[HSE06 hybrid DFT] wurtzite gallium nitride, point defect Mn_Ga, charge +1, spin 3/2, about Cs symmetry, nucleus: Ga with 4 N at 1.93 to 2.02 Å, 3.18 Å from the atom with the most spin (remark: the isotropic part lacks core polarization): gallium-69 contact hyperfine constant = 19.8 MHz, axial hyperfine coupling constant b of ⁶⁹Ga (with A∥ = a + 2b) = 1.02 MHz